Calculated properties

With PBE, we obtain for ordered Ge2.5Si0.5C (R3m) (+2% isotropic strain within the (0001) plane) a theoretical band gap of 0.0 eV.
Calculations on ideal β-cristobalite GeO2 (Fd-3m) with PBE yield a theoretical band gap of 2.6 eV. When GeO2 (rutile, P42/mnm) is measured, the band gap is 4.6 eV.
With PBE, we obtain for RuCoNi (P21/m) (+1.5% biaxial strain in the (100) plane) a theoretical band gap of 0.0 eV.
Calculations on KBiZr2O6 (Fm-3m) with HSEsol yield a theoretical band gap of 1.9 eV.
With HSE06@PBE, we obtain for ordered Mg0.75Zn0.25S0.75Se0.25 (Pmm2) (-3% isotropic strain within the (001) plane) a theoretical band gap of 3.6 eV.
Calculations on NiPd2In (F-43m) (pressure: 6 GPa) with PBEsol yield a theoretical band gap of 0.0 eV.
Calculations on InGa5N6 (Cm) (+4.5% isotropic strain within the (001) plane) with HSE06@PBE yield a theoretical band gap of 1.9 eV.
Calculations on Bi2InGaO6 (P-6m2) (at 4.5 GPa) with PBEsol yield a theoretical band gap of 1.2 eV.
With PBEsol, we obtain for LiNbO3 (Cc) (pressure: 12 GPa) a theoretical band gap of 3.6 eV. In experiments on LiNbO3 (R3c) at ambient pressure, the optical gap is 3.8 eV (single crystal, approximate, absorption edge at 330 nm).
With WC, we obtain for CsCl-type LaHg (Pm-3m) ((001) in-plane biaxial strain of +3%, no out-of-plane cell relaxation) a theoretical band gap of 0.0 eV.
Calculations on LiNbO3-type MgSnO3 (-3% uniaxial deformation along [0001]) with GW (G0W0 from PBE) yield a theoretical band gap of 4.2 eV. Experimentally, MgSnO3 (phase not stated) has an optical gap of 3.38 eV (film, direct allowed, spray-deposited from 1:1 Mg:Sn solution, annealed at 500 C, Tauc plot).
With GW (G0W0 from PBE), we obtain for Mg3ZnO4 (C2/m) (-3.6% biaxial strain in the (001) plane) a theoretical band gap of 5.9 eV.
Calculations on a 2D sheet of GaTe (+6% in-plane uniaxial strain perpendicular to the shortest lattice vector) with HSE06@PBE (remark: doubtful: the step to a band edge, which was taken from another method's bands, may not hold here) yield a theoretical band gap of 1.6 eV.
With PBE, we obtain for Fe4CoNi (Pm) (strained +4.5% in shear between [100] and [010]) a theoretical band gap of 0.0 eV.
Calculations on ordered AlP0.5As0.5 (P-4m2) (strained +3% in shear between [001] and [110]) with GW (G0W0 from PBE) yield a theoretical band gap of 2.0 eV.
With WC, we obtain for CsKY2Cd2N4 (I-42m) (+0.8% biaxial strain in the (001) plane) a theoretical band gap of 0.2 eV.